r²SCAN run on AsFe₂S₃ [No. 6] finished: density = 5.51 g/cm³, energy above competing phases = 45 meV/atom, cohesive energy = 3.92 eV/atom, states at Fermi level = 0.07 per eV per atom
r²SCAN run on GaHf₆N₄ [No. 63] finished: density = 13.23 g/cm³, energy above competing phases = 61 meV/atom, cohesive energy = 6.97 eV/atom, states at Fermi level = 0.33 per eV per atom
r²SCAN run on As₂Mn₂Sr [No. 139] finished: density = 5.28 g/cm³, energy above competing phases = -117 meV/atom, cohesive energy = 3.72 eV/atom
r2SCAN+rVV10 run on BBr₅Y₄ [No. 12] finished: density = 4.76 g/cm³, energy above competing phases = 1 meV/atom, cohesive energy = 4.76 eV/atom, states at Fermi level = 0.39 per eV per atom